Calculated properties

[ωB97M-V//ωB97X-D3(BJ)] the gas-phase dissociative electron attachment e⁻ + Ir(acac)(C2H4) → Ir(C2H4)⁻ + acac, acac: acetylacetonato (remark: not checked against measurements; a ground state's spin is unsure; spin-contaminated): 0 K thermochemical threshold energy = 3.18 eV
[B2GP-PLYP-D3(BJ)//ωB97X-D3(BJ)] gas-phase dissociative electron attachment e⁻ + Cu(OiPr) → Cu + OiPr⁻ (remark: not checked against measurements): 0 K thermochemical threshold energy = 0.91 eV
[ωB97M-V//ωB97X-D3(BJ)] gas-phase dissociative ionization e⁻ + SnH3Ph → SnH2Ph⁺ + H + 2 e⁻ (remark: not checked against measurements): 0 K thermochemical threshold energy = 9.92 eV
[r²SCAN-D4//ωB97X-D3(BJ)] the gas-phase dissociative electron attachment e⁻ + SiF3(NHtBu) → SiF3⁻ + NHtBu (remark: not checked against measurements): 0 K thermochemical threshold energy = 2.40 eV
[B2GP-PLYP-D3(BJ)//ωB97X-D3(BJ)] Cl-loss channel forming NH⁻ in DEA to gaseous NHCl (remark: not checked against measurements): 0 K thermochemical threshold energy = 2.28 eV
[PBE0-D3(BJ)//ωB97X-D3(BJ)] electron capture by gaseous Ga(O2CH)2 with loss of O2CH and rearrangement of the resulting Ga(O2CH)⁻ ion (remark: not checked against measurements): 0 K thermochemical threshold energy = 2.07 eV
[ωB97M-V//ωB97X-D3(BJ)] dissociative ionization of gaseous OsCl4 into OsCl3 + Cl⁺ + 2 e⁻ by electron impact (remark: not checked against measurements; a ground state's spin is unsure): 0 K thermochemical threshold energy = 15.67 eV
[ωB97M-V//ωB97X-D3(BJ)] gas-phase ion-pair formation e⁻ + FeCp(CO) → FeCp⁻ + CO⁺ + e⁻ (remark: not checked against measurements): 0 K thermochemical threshold energy = 15.03 eV
[PBE0-D3(BJ)//ωB97X-D3(BJ)] gas-phase negative ion formation via e⁻ + WCl4(OH) → WCl3(OH) + Cl⁻ (remark: not checked against measurements): 0 K thermochemical threshold energy = -0.31 eV
[CCSD(T)//ωB97X-D3(BJ)] the gas-phase dissociative ionization e⁻ + HfHF → HfF⁺ + H + 2 e⁻ (remark: not checked against measurements): 0 K thermochemical threshold energy = 9.85 eV
[CCSD(T)//ωB97X-D3(BJ)] gas-phase dissociative ionization e⁻ + GeH3(iBu) → GeH3 + iBu⁺ (rearranged) + 2 e⁻ (remark: not checked against measurements): 0 K thermochemical threshold energy = 9.83 eV
[ωB97M-V//ωB97X-D3(BJ)] gas-phase DEA reaction e⁻ + NbCl → Nb⁻ + Cl (remark: not checked against measurements; an atom's spin-orbit lowering may be too small): 0 K thermochemical threshold energy = 3.83 eV
[ωB97M-V//ωB97X-D3(BJ)] gas-phase dissociative ionization e⁻ + Mo(NMe2) → Mo⁺ + NMe2 + 2 e⁻ (remark: not checked against measurements): 0 K thermochemical threshold energy = 9.09 eV
[PBE0-D3(BJ)//ωB97X-D3(BJ)] the gas-phase ion-pair formation e⁻ + GeF4(py) → GeF4⁻ + pyridine⁺ + e⁻, py: pyridine (remark: not checked against measurements): 0 K thermochemical threshold energy = 8.24 eV
[CCSD(T)//ωB97X-D3(BJ)] Cl⁻ + WS⁺ ion-pair channel of gas-phase WSCl under electron impact (remark: not checked against measurements): 0 K thermochemical threshold energy = 8.60 eV
[PBE0-D3(BJ)//ωB97X-D3(BJ)] H-loss channel forming CI3⁻ in DEA to gaseous CHI3 (remark: not checked against measurements): 0 K thermochemical threshold energy = 1.38 eV
[CCSD(T)//ωB97X-D3(BJ)] e + OsO2Cl2 → O + OsOCl2+ + 2e (dissociative ionization, gas phase) (remark: not checked against measurements; some of this molecule's thresholds have a large triples correction): 0 K thermochemical threshold energy = 13.93 eV
[PBE0-D3(BJ)//ωB97X-D3(BJ)] gas-phase ion-pair formation e⁻ + Si(NMe2)3 → Si(NMe2)2⁺ + NMe2⁻ + e⁻ (remark: not checked against measurements): 0 K thermochemical threshold energy = 8.98 eV
[B2GP-PLYP-D3(BJ)//ωB97X-D3(BJ)] the gas-phase dissociative ionization e⁻ + AlCpH → AlH⁺ + Cp + 2 e⁻ (remark: not checked against measurements): 0 K thermochemical threshold energy = 10.26 eV
[PBE0-D3(BJ)//ωB97X-D3(BJ)] gas-phase dissociative electron attachment e⁻ + Si(OMe)2(OtBu) → Si(OMe)2 + OtBu⁻ (remark: not checked against measurements): 0 K thermochemical threshold energy = 1.21 eV
[CCSD(T)//ωB97X-D3(BJ)] the gas-phase dissociative electron attachment e⁻ + CuF(OH) → Cu(OH) + F⁻ (remark: not checked against measurements): 0 K thermochemical threshold energy = 0.46 eV
[r²SCAN-D4//ωB97X-D3(BJ)] gas-phase dissociative ionization e⁻ + Si(NMe2)3(OMe) → Si(NMe2)2(OMe)⁺ + NMe2 + 2 e⁻ (remark: not checked against measurements): 0 K thermochemical threshold energy = 9.31 eV
[r²SCAN-D4//ωB97X-D3(BJ)] the gas-phase dissociative ionization e⁻ + GeCl2(OiPr) → GeCl(OiPr)⁺ + Cl + 2 e⁻ (remark: not checked against measurements): 0 K thermochemical threshold energy = 11.20 eV
[B2GP-PLYP-D3(BJ)//ωB97X-D3(BJ)] F-loss channel forming SnFCl⁻ in DEA to gaseous SnF2Cl (remark: not checked against measurements): 0 K thermochemical threshold energy = 1.33 eV